Simulation summary

wurtzite GaN, Ru_Ga center by DD-RSH-CAM -> d_min(Ru–N), q = +3 1.85 Å, Ru displacement from the ideal lattice site, charge state +3 0.04 Å, d_min(Ru–N), q = +2 1.87 Å, Ru displacement from the ideal lattice site, charge state +2 0.07 Å, d_min(Ru–N), q = +1 1.92 Å, Ru displacement from the ideal lattice site, charge state +1 0.07 Å
0.25 ML O(hcp)/Ru(0001)-(2×2), Cl atom (bonded to 3 Ru of the surface) of the adsorbed product of the step MoO2Cl2 → MoO2Cl* + Cl*, areal coverage of 0.99 per square nanometer by r²SCAN+rVV10 (remark: the product may have lower forms) -> length of the shortest bond from chlorine to surface ruthenium 2.47 Å, longest Cl–Ru(surf) bond length 2.48 Å, height relative to the topmost heavy atom of the surface before adsorption 0.8 Å
the gas-phase reaction RuCl4 → RuCl3 + Cl by a collision-limit estimate on CCSD(T)//PBE0-D3(BJ) with Lindemann falloff (remark: not checked against measurements; a ground state's spin is unsure; the program warned about an electronic state; the products need a change of spin) -> log10 of the upper-bound rate coefficient in s⁻¹ (300 °C, 100 Pa N2 buffer gas) -7.3
rock salt GaN with Mg on 2.08% of the cation sites and O on 2.08% of the anion sites, stress-free, one quasi-random Ga47MgN47O cell by HSE06 on r²SCAN+rVV10 geometries (remark: not checked against measurements) -> valence band offset relative to the wurtzite phase (anion-aligned) 0.15 eV, CBM relative to wurtzite CBM (aligned at the anions) -1.06 eV
bixbyite In2O3, O_i-O_i complex, charge +1, spin 1/2, about C1 symmetry, nucleus: In with 5 O at 2.06 to 2.20 Å, 3.02 Å from the atom with the most spin by DD-PBE0 on HSE06 geometries -> CQ(¹¹⁵In) 202 MHz, ∫(ρ↑ − ρ↓) dV over the atom's Voronoi cell 0.002 electrons
MoS2/MoS2/WS2 trilayer (bottom to top) with AbA CaC AbA stacking, bottom-up stacking notation, uppercase anions, strained into a commensurate 1×1 cell by DFT (LDA) (remark: not checked against measurements; the LDA lacks long-range dispersion) -> interlayer binding energy per interface 12.52 meV/Å^2
layered hexagonal (held flat) AlN with Mg on 8.33% of the cation sites and Ta on 4.17% of the cation sites, stress-free, one quasi-random Al42Mg4Ta2N48 cell by HSE06 on r²SCAN+rVV10 geometries (remark: this method missed its lab check) -> computed VBM–CBM gap (counting any defect levels) 2.92 eV
amorphous HfO2 on amorphous SiO2, Hf atom (bonded to 1 H at 1.80 Å and 5 O at 2.05 to 2.31 Å; bonded to the added H; 1.0 Å into the amorphous HfO2 from the interface) at interstitial H (charge -1; 0.5 Å into the amorphous SiO2 from the interface) in a stack by r²SCAN ΔSCF on HSE06 geometries (remark: atoms' shifts narrowly missed their lab check; one small model of the interface; includes a wider rearrangement of the stack; the frozen core made Hf's shifts 21% too large in test molecules) -> Hf 4f BE shift vs. the same atom without the defect -0.41 eV
CH2CH(CH)O + O → CH2CH(C)O + OH reaction with all species adsorbed on Mo(111) by rev-vdW-DF2 (remark: not checked against measurements) -> energy of reaction with all species adsorbed separately -0.11 eV
an S vacancy near the interface of amorphous Al2O3 on monolayer MoS2, 1.5 Å into the monolayer MoS2 from interface 1, total charge 0, reaction: the S vacancy + H2 → 2 H on its cations by HSE06+D3(BJ) (remark: one path at one site in one model; not checked against measurements) -> ΔE = E_final − E_initial -0.52 eV
amorphous indium zinc oxide with an atomic In:Zn ratio of 1:3, In atom (bonded to 6 O; 2.59 Å from the defect) at an O vacancy (charge +2; the missing O was bonded to 3 In and 1 Zn; nearest metals In at 2.0 Å, In at 2.2 Å, In at 2.6 Å, Zn at 2.8 Å and Zn at 2.9 Å) by DFT (r2SCAN) (remark: such values missed their lab check, which had only other elements; a learned potential made the glass; includes a lasting rearrangement of the glass; the sign means little, as η is near 1) -> C_Q(¹¹⁵In) 133 MHz, EFG tensor asymmetry 0.99
zinc blende AlN with Zn on 25% of the cation sites and Ta on 12.5% of the cation sites, stress-free, one quasi-random Al30Zn12Ta6N48 cell by HSE06 on r²SCAN+rVV10 geometries (remark: not checked against measurements) -> valence band offset relative to the wurtzite phase (anion-aligned) -0.11 eV, CBM relative to wurtzite CBM (aligned at the anions) -0.40 eV
one molybdenum atom adsorbed on a 1T-phase HfS2 monolayer by transition-state theory on PBEsol with r²SCAN+rVV10's prefactor (remark: the same calculation in r2SCAN+rVV10 missed its lab check on barriers; assumes that the spin changes freely along the path) -> single-path hopping rate in the most favorable direction at 25 °C 3.9e-14 s⁻¹, single-path hopping rate in the most favorable direction at 100 °C 7.2e-09 s⁻¹, single-path hopping rate in the most favorable direction at 250 °C 0.0073 s⁻¹, single-path hopping rate in the most favorable direction at 400 °C 16 s⁻¹
CH3F on Al/Rh-terminated RhAl(110) by r²SCAN+rVV10//rev-vdW-DF2 (remark: the same calculation in rev-vdW-DF2 missed its lab check on binding energies) -> adsorption free energy in the harmonic approximation at 200 °C and 10 Pa 0.72 eV, adsorption free energy in the harmonic approximation at 300 °C and 10 Pa 0.92 eV, adsorption free energy in the harmonic approximation at 400 °C and 10 Pa 1.11 eV
zb-Al0.83Sc0.17N:La with La on 8.33% of cation sites, cell and ions relaxed to zero stress, single Al36Sc8La4N48 SQS cell by r²SCAN+rVV10 (remark: not checked against measurements) -> relative energy (wurtzite phase = 0) 68.2 meV per formula unit
a-Ga2O3, Ga atom (bonded to 5 O; 3.10 Å from the defect) at interstitial H (charge +1; as a hydroxyl; nearest metals Ga at 2.4 Å, Ga at 2.6 Å, Ga at 2.6 Å, Ga at 3.1 Å and Ga at 3.4 Å) by DFT (r2SCAN) (remark: such values missed their lab check; a learned potential made the glass; includes a lasting rearrangement of the glass) -> C_Q(⁷¹Ga) -16.0 MHz, EFG tensor asymmetry 0.40
monoclinic HfO2, space group P21/c, pinned to the (111) surface mesh of the polar phase at 0% biaxial strain, own lowest-energy film orientation by r²SCAN+rVV10 (remark: the monoclinic phase is strongly distorted) -> calculated density 10.006 g cm⁻³, effective polar phonon wavenumber 279 1/cm
Si(100) 2×1 with both atoms of every dimer bearing one H, and I in place of 0.8 H per nm², reaction H(surface) + HI(g) → I(surface) + H2(g), 1.18 nm² slab cell by HSE06//r²SCAN+rVV10 (remark: r2SCAN+rVV10 missed its lab check on metals) -> ΔEr averaged over coverage from 0 to this value -0.73 eV
gas-phase reaction RhCl(PF3)2 → Rh(PF3)2 + Cl by r²SCAN-D4//PBE0-D3(BJ) (remark: not checked against measurements) -> bond dissociation enthalpy at 298 K 375.4 kJ/mol
reaction Al(acac)I2* → AlI2* + acac* on Al-terminated θ-CuAl2(001), acac: acetylacetonate by rev-vdW-DF2 (remark: this method puts whole depositions too far uphill; an adsorbate has partly split; the surface itself rearranges) -> energy of reaction with all species adsorbed separately 0.12 eV
interstitial H at the Σ5 (310)[001] symmetric tilt grain boundary in NiAl with the CsCl structure, site of lowest segregation energy, one solute atom per 0.78 nm² by DFT (r2SCAN) -> distance between the hydrogen solute and its closest nickel neighbor 1.65 Å, Bader charge of solute H -0.29 e, Voronoi volume of the H solute 9.0 Å³
gas-phase dissociative ionization e⁻ + PMe2(OSiMe3) → PMe(OSiMe3) + CH3⁺ + 2 e⁻ by r²SCAN-D4//ωB97X-D3(BJ) (remark: not checked against measurements) -> thermodynamic threshold (T = 0 K) 12.94 eV
amorphous Si3N4 with 4.3×10¹⁴ cm⁻² NH2 and 4.3×10¹⁴ cm⁻² NH, MoCl5 adsorbed on a full inhibitor layer of CF3C2H4SH (bound by CF3C2H4SH + NH2* → C3H4SF3* + NH3; 3.4 per nm²), in-plane cell area 1.16 nm² by HSE06-D3(BJ)//r²SCAN+rVV10 (remark: not checked against measurements; one patch of a glass that a learned potential made; the slab has a lower form) -> non-dissociative adsorption energy (negative if bound) -0.59 eV
rhombohedral TaLiO3 in R3c, structure type LiNbO3, compressive load ∥ [10-10], other σij = 0 by RPBE -> true compressive stress at 12% compression 27.1 GPa, true compressive stress at 14% compression 32.4 GPa, true compressive stress at 16% compression 38.0 GPa
H-terminated Si(001)-(2×1) except at the reaction site, reaction AsH2C(CH3)3(g) → AsHC(CH3)3* + H* (dissociative adsorption) at the two atoms of one dimer (bare Ge and bare Ge), in-plane supercell area 2.36 nm² by ωB97M-V//r²SCAN+rVV10 (remark: r2SCAN+rVV10 missed its lab check on barriers) -> activation barrier from the adsorbed state 0.95 eV, apparent activation energy (TS relative to the separated reactants) -0.39 eV, barrier for the reverse reaction 1.92 eV
gas-phase dissociation InMe2(GeH3)⁺ → InMe2⁺ + GeH3 by ωB97M-V//ωB97X-D3(BJ) (remark: not checked against measurements) -> dissociation energy D_0 0.54 eV
cubic Ag in Fm-3m, freestanding 4.98 nm thick membrane with (111) surface orientation, made, 21-atomic-layer film with current flowing along [10-1] at 300 K by PBEsol on rescaled r²SCAN geometries (remark: not checked against measurements) -> ballistic Landauer conductance per width 57.7 G₀/nm, ballistic Landauer conductance per cross-sectional area G/A 0.910 ×10¹⁵ S/m², bulk-normalized ballistic conductance per area 0.983, conductivity relative to bulk at the same constant relaxation time 0.937
gaseous Ru(acac)(CO)2, name: (acetylacetonato)dicarbonylruthenium by ωB97X-D3(BJ) -> Ru partial atomic charge (Hirshfeld) 0.37 e, net Hirshfeld charge on the acetylacetonato ligand -0.25 e, Hirshfeld group charge per coordinated carbonyl -0.06 e, Hirshfeld ρs(Ru) 1.00, Hirshfeld spin population on the acetylacetonato ligand 0.02, Hirshfeld spin density on each carbonyl ligand -0.01
a shorted capacitor of polar (Pca21) Hf0.5Zr0.5O2 (001) between RuAl(110) electrodes, 8 cation planes thick, ordered alloy, CsCl-type RuAl strained to fit the film, abrupt single-domain model, polarization counted from cubic fluorite by TASK on r²SCAN+rVV10 geometries (remark: not checked against measurements) -> internal electric field along the film normal (positive along the polarization) -0.7 MV/cm
TiO2 in the anatase structure, (101) film coherently strained by +3% in plane, C2/m, crystal frame of undistorted anatase by PBEsol on r²SCAN+rVV10 geometries (remark: this method missed its lab check) -> optical dielectric constant along the a axis 7.12, relative permittivity at optical frequencies for E ∥ b 6.54, ε∞ (E ∥ c) 6.27
amorphous SiO2 network averaging 1/6 OH group per Si atom (model stoichiometry Si36O75H6), one Xe atom, at the bottleneck of one simulation cell, within a ring of 10 Si and 10 O, centered 2.01 Å from the nearest atom of the unperturbed glass, shortest contact Xe···O 2.88 Å by transition-state theory on r²SCAN+rVV10 (remark: not checked against measurements; the glass is a bond-switching model; uncertain by an order of magnitude or more; a real film may be far more permeable) -> log₁₀[P/(mol m⁻¹ s⁻¹ Pa⁻¹)] (that cell, dilute gas, 25 °C) -44.6, log₁₀[P/(mol m⁻¹ s⁻¹ Pa⁻¹)] (that cell, dilute gas, 200 °C) -33.3, log₁₀[P/(mol m⁻¹ s⁻¹ Pa⁻¹)] (that cell, dilute gas, 400 °C) -27.5
amorphous InGaZnO4, Zn atom (bonded to 5 O; 2.90 Å from the defect) at interstitial H (charge +1; as a hydroxyl; nearest metals Zn at 2.3 Å, Zn at 2.6 Å, Zn at 2.6 Å, Zn at 2.7 Å and Ga at 2.8 Å) by LAK on r²SCAN geometries (remark: such values missed their lab check; a learned potential made the glass; the sign means little, as η is near 1) -> C_Q(⁶⁷Zn) -17.2 MHz